DFT results

CoCrTa2 (space group P4/mmm) by DFT-LDA -> density of states within about 0.4 eV of the Fermi energy 0.938 states/eV per atom
CuTa2V3 (space group R-3m) by DFT-LDA -> density of states within about 0.4 eV of the Fermi energy 1.169 states/eV per atom